DFT results

We ran DFT (r2SCAN) on rhombohedral Zr2BeB3(10-11) surface (space group R-3) and found that its E_surf is 2.99 J/m2.

When the (110) surface of MoSi7Se8S7F (space group P1) is calculated with r2SCAN+rVV10 (remark: perhaps lowered by a distortion), the E_surf is 0.46 J/m2.

We ran DD-RSH-CAM with spin-orbit coupling on trigonal SrSc2Hf4S12 (space group P-31m) and found that its calculated band gap Eg is 2.73 eV.

We ran DFT (r2SCAN) on cubic Fe2VAl (space group Fm-3m) and found that its heat of formation is -0.26 eV/atom.